tantalum vanadium sulfide TaVS₂ (space group P6₃/mmc, hexagonal); r²SCAN+rVV10; density 8.26 g/cm³; energy above competing phases 165 meV/atom; cohesive energy 5.92 eV/atom; states at Fermi level 0.53 per eV per atom